Computed values

MS2 run on wurtzite HgTe (P63mc), at 0.5 GPa finished: ΔH relative to P3221 = -20.41 meV/atom
PBE+D3(BJ) run on trigonal Se (P3121), at 1 GPa finished: ΔH relative to P3221 = -0.02 meV/atom